formula & case & method & remark & result \\
\hline
gas-phase DEA channel Ru(C$_{2}$H$_{4}$)(CO) + e⁻ → Ru(CO)⁻ + C$_{2}$H$_{4}$ & - & B2GP-PLYP-D3(BJ)//ωB97X-D3(BJ) & not checked against measurements; a ground state's spin is unsure; spin-contaminated & thermochemical threshold at 0 K 0.65 eV \\
bare Ru(0001) slab & reaction RuO4 → RuO3* + O* at a full inhibitor layer of 2,2,6,6-tetramethyl-3,5-heptanedione (enol) (bound by Hthd → C11H19O2* + ½ H2; 1.9 per nm²), 1.57 nm² cell & r²SCAN+rVV10 & not checked against measurements; other bonds change too; the inhibitors move aside, over an unknown barrier & reaction energy from the separated reactants to the adsorbed products -5.92 eV \\